Calculated properties

r²SCAN+rVV10 gives the (010) facet of RhCoAs2 (P2_1/m) (slab thickness = 3.5 Å) a vacuum work function of 5.1 eV.